DFT results

## Al3CuAs2Se2 [P-4m2]
r2SCAN meta-GGA results
static relative permittivity: 9.6

## Na2Nb2P6O21 [P63/m]
r2SCAN meta-GGA results
static relative permittivity: 8.0

## wurtzite MgSe [P63mc]
r²SCAN+rVV10 results
static relative permittivity: 6.7

## PdTl2As2Se6 [P-3]
r²SCAN+rVV10 results
static relative permittivity: 23.9

## ThBaN2 [P63/mmc]
r2SCAN meta-GGA results
static relative permittivity: 66.7

## NaBiO3 (sodium metabismuthate) [Fd-3m]
r2SCAN meta-GGA results
static relative permittivity: 15.6

## NaMgBO3 [C2/c]
DFT (PBEsol) results
static relative permittivity: 8.5

## Zn(HCO2)(OH) [Cc]
r2SCAN meta-GGA results
static relative permittivity: 6.7